First-principles data

ZnInGaO4 (indium gallium zinc oxide) [R3m], P_O defect, orientationally averaged, ordered configuration, Ga3Zn1-coordinated O site, defect charge +1, P displaced off-site on relaxation, 1×10²⁰ defects per cm³, scattering by free carriers not included; HSE06 (partly with r²SCAN force constants) + T-matrix and Boltzmann transport (remark: the same calculation in r2SCAN missed its lab check on dopants that give free carriers; the defect's scattering is probably a little low; the real, disordered material conducts heat much less well); phononic thermal conductivity k_ph at 200 K 28.7 W m-1 K-1; phononic thermal conductivity k_ph at 400 K 13.9 W m-1 K-1; phononic thermal conductivity k_ph at 600 K 9.35 W m-1 K-1